Computed values

LiDy4FeCd2 (R-3m) was studied in PBEsol, where its magnetic moment equals 2.56 μB per atom. Within PBE, tetragonal MnGe₄Se₂Te₃ (#107) ([001] axis strained by +2%, remaining dimensions unchanged) (remark: doubtful) is found to have a magnetic moment of 0.49 μB per atom. trigonal intermetallic Ru₃Ir₂Co (#164) (uniaxial strain ∥ [0001]: +0.75%) was studied in PBEsol, where its magnetic moment equals 0.21 μB per atom. MnFeCo3Ni3 (R-3m) (-0.8% biaxial strain in the (0001) plane) was studied in r2SCAN, where its magnetic moment equals 1.64 μB per atom.